DFT results

crystal & space group & system & theory & remark & S adsorption energy (r2SCAN) [eV] \\
\hline
NbNi4 & Imma & (105) surface, slab: large & DFT (r2SCAN) & - & -3.09 \\
NpGe3 & Pm-3m & (100) surface, slab: large & DFT (r2SCAN) & - & -1.81 \\
(001) Li$_{3}$Mo$_{15}$Se$_{19}$ surface & P2$_{1}$/m & slab: large & DFT (r2SCAN) & - & -0.27 \\
LaMgNi$_{2}$ & Pnma & - & DFT (r2SCAN) & −3.31 eV on another face & -2.66 \\
Pd$_{5}$SiZr & P4/mmm & - & DFT (r2SCAN) & −2.18 eV on another face & -1.335 \\